Calculated properties

## RuSi4P4 in P1, Ru vacancy
r2SCAN with HSE06 band edges results
transition level above valence band (0/-1): 1.34 eV
transition level below conduction band (0/-1): 0.90 eV
transition level above valence band (-1/-2): 1.68 eV
transition level below conduction band (-1/-2): 0.56 eV

## Li2Sr3 in P42/mnm, (1 0 0) slab, half a layer of Sr termination above 2 Li
r²SCAN results
tensile surface stress averaged over directions: 0.1 N/m

## ordered Ba0.8Sr0.2O in I4/m, Pr incorporated on the Sr sublattice
HSE06 results
remark: 4f levels left out
transition level above valence band (+1/0): 3.49 eV
transition level below conduction band (+1/0): 0.00 eV

## CaMo2O5(SeO3)2 in P-1
HSE06 results
computed layer band gap: 4.17 eV

## Ruddlesden-Popper distrontium iridium tetroxide, Ir/Sr site exchange, charge: 0
r²SCAN results
remark: ends as another defect, in which an exchanged atom lies far from the site that it was given
energy to exchange two nearby atoms: 4.75 eV

## Sr(VO)2(PO4)2 in Fdd2, (010) surface, ending in V over 2 O, from the bulk band edges
r2SCAN+U results
electron affinity: 6.04 eV

## Ba2TiSe4 in P21/m, (1 0 -1) slab, Ba termination above Se, from the bulk band edges
r2SCAN+rVV10 results
electron affinity: 2.35 eV

## Sb2AsS2 in C2/m, (100) surface, ending in Sb over S and AsS, from the bulk band edges
HSE06 results
electron affinity: 3.54 eV

## KSi2P3 in C2/c, native Si interstitial
r2SCAN with HSE06 band edges results
remark: further charges may be stable
zero phonon line (hole capture at charge +1): 1.12 eV
relaxation energy (hole capture at charge +1): 0.35 eV
mean phonon energy (hole capture at charge +1): 29 meV
lower bound on the Huang Rhys factor (hole capture at charge +1): 12.2
classical barrier to nonradiative capture (hole capture at charge +1): 0.42 eV
emission peak if radiative (hole capture at charge +1): 0.77 eV

## ordered Mg0.5Zn0.5O in Pna21, (0 1 0) slab, MgZnO2 termination above MgZnO2, pattern: 1 of 2 that end so, from the bulk band edges
r²SCAN results
ionization energy: 6.12 eV

## Y2Co3Ni in R-3m, (0001) slab, half a layer of Ni termination above Y
r²SCAN results
tensile surface stress averaged over directions: 2.9 N/m

## RuGa3 in P42/mnm, Ga/Ru site exchange, charge: 0
r²SCAN results
energy to exchange two nearby atoms: 3.95 eV

## calcium indate in Fd-3m, Ni incorporated on the In sublattice
HSE06 results
transition level above valence band (+1/0): 1.27 eV
transition level below conduction band (+1/0): 2.30 eV
transition level above valence band (0/-1): 1.77 eV
transition level below conduction band (0/-1): 1.79 eV

## CdSnSbP in Cc, In incorporated on the Cd sublattice
r2SCAN+rVV10 with HSE06 band edges results
transition level above valence band (+1/0): 0.58 eV
transition level below conduction band (+1/0): 0.01 eV

## SrZrAs2 in R-3m, (10-11) slab, half a layer of Sr termination above As
r2SCAN+rVV10 results
outer atoms move out from slab middle (Sr): 0.02 Å

## cubic indium oxide, (1 1 0) slab, In termination above 3 O, from the bulk band edges
r²SCAN results
electron affinity: 4.68 eV
observed: In2O3 (Ia-3): electron affinity = 4.5 eV

## stibnite antimony trisulfide, Al incorporated on the Sb sublattice, Wyckoff 4c, x = 0.35, y = 0.25, z = 0.97
r2SCAN+rVV10 with HSE06 band edges results
remark: further charges may be stable
zero phonon line (hole capture at charge -2): 1.32 eV
relaxation energy (hole capture at charge -2): 0.68 eV
mean phonon energy (hole capture at charge -2): 13 meV
lower bound on the Huang Rhys factor (hole capture at charge -2): 54.1
classical barrier to nonradiative capture (hole capture at charge -2): 0.15 eV
emission peak if radiative (hole capture at charge -2): 0.64 eV

## Mg4TiN4 in P-1, Al incorporated on the Mg sublattice, 2i site at (0.25, 0.74, 0.5), under the growth conditions most favorable for the defect
r2SCAN with HSE06 band edges results
formation energy with Fermi level in mid gap: -0.28 eV

## CaYCuTeSe2 in Cmcm, N incorporated on the Te sublattice
r2SCAN+rVV10 with HSE06 band edges results
transition level above valence band (0/-1): 0.25 eV
transition level below conduction band (0/-1): 1.21 eV

## monoclinic Mo9O26 in P2/c, (1 0 0) slab, MoO2 termination above O and MoO2 and, on the other side, O termination above MoO2
r²SCAN results
mean surface energy: 1.05 J/m²
mean tensile surface stress averaged over directions: 0.0 N/m

## Sr6CaHf(BO3)6 in R-3, O vacancy, site 18f at 0.01 0.26 0.19
HSE06 results
transition level above valence band (+2/0): 3.96 eV
transition level below conduction band (+2/0): 2.50 eV
transition level above valence band (0/-1): 5.94 eV
transition level below conduction band (0/-1): 0.52 eV
transition level above valence band (-1/-2): 6.26 eV
transition level below conduction band (-1/-2): 0.20 eV

## Li8N2Te in I41md, Li vacancy, 16c site (0.19, 0.25, 0.55), most favorable growth conditions for this defect
r2SCAN with HSE06 band edges results
remark: further charges may be stable
formation energy with Fermi level in mid gap: 0.10 eV

## V in Im-3m, (211) surface, ending in half a plane of V over V
r²SCAN results
outer atoms move out from slab middle (V): -0.26 Å

## ordered Al2CSe0.5S0.5 in I-4, Ho incorporated on the Al sublattice
r2SCAN with HSE06 band edges results
zero phonon line (electron capture at charge +1): 1.45 eV
relaxation energy (electron capture at charge +1): 0.48 eV
mean phonon energy (electron capture at charge +1): 41 meV
lower bound on the Huang Rhys factor (electron capture at charge +1): 11.6
classical barrier to nonradiative capture (electron capture at charge +1): 0.50 eV
emission peak if radiative (electron capture at charge +1): 0.97 eV